Computed values

Compound & Symmetry & Theory & ΔHf [eV/atom] \\
\hline
BaSn3S4 & R3 & r2SCAN+rVV10 & -1.0 \\
LiBeP & P63mc & r2SCAN+rVV10 & -0.6 \\